[LAK on r2SCAN geometries] amorphous InGaZnO4 (cooled at 3 K/ps), H atom (of a hydroxyl; nearest O at 0.971 and 2.18 Å; its O has Zn at 1.97 Å (which has 4 O), In at 2.12 Å (6 O)) at interstitial H (charge +1; as a hydroxyl; nearest metals Zn at 2.4 Å, In at 2.7 Å, Zn at 2.9 Å, Ga at 3.0 Å and Zn at 3.0 Å) (remark: such values missed their lab check, which had only other elements; a learned potential made the glass; includes a lasting rearrangement of the glass): quadrupole coupling C_Q of ²H = 0.277 MHz, field-gradient asymmetry η = 0.06